{"formula": "decomposition of adsorbed CH₃OH to adsorbed CH₃ and adsorbed OH on Al/Sc-terminated Al₃Sc(111)", "xc": "optB88-vdW//rev-vdW-DF2", "remark": "the same calculation in rev-vdW-DF2 missed its lab check", "activation barrier relative to the adsorbed reactant [eV]": 1.05, "transition-state energy relative to the gas-phase reactant [eV]": 0.12}
{"formula": "amorphous-phase InGaZnO₄", "case": "O atom (bonded to 1 In, 1 Ga and 1 Zn; 1.95 Å from the defect) at an O vacancy holding two H (charge +2; as one H on metal and a hydroxyl; the missing O was bonded to 3 In and 1 Zn; nearest metals In at 1.8 Å, Zn at 2.0 Å, In at 2.4 Å, In at 2.6 Å and Ga at 3.5 Å)", "xc": "DFT (r2SCAN)", "remark": "not checked against measurements; a learned potential made the glass; includes a lasting rearrangement of the glass; without the cell's charged background, about 0.2 eV higher per unit of positive charge; with the core hole its sign may differ", "initial-state contribution to the O 1s binding energy shift from the average over O atoms in the defect-free film [eV]": 0.13, "initial-state O 1s core-level binding energy shift relative to the same atom in the defect-free structure [eV]": 0.35}